Calculated properties

Task: estimate the HSEsol result for CSe2 (carbon diselenide) (#64) (at 1 GPa) (remark: doubtful: it includes the strain energy of another functional's geometry).
Answer: enthalpy relative to the R-3c phase -11.73 meV per atom